Calculated properties

Q: What does DFT (r2SCAN) give for Sc2(TeO3)3 [Pnma]?
A: The enthalpy of formation is -2.09 eV per atom.